Computed values

formula & symmetry & method & lattice constant a [Å] & lattice constant b [Å] & lattice constant c [Å] & density [g/cm³] & mean distance to the nearest neighbour [Å] & shortest distance from Zn to its first shell of neighbours [Å] \\
\hline
FeRuZn6 & Cmcm & r²SCAN & 5.277 & 15.33 & 5.265 & 8.565 & 2.608 & 2.581 \\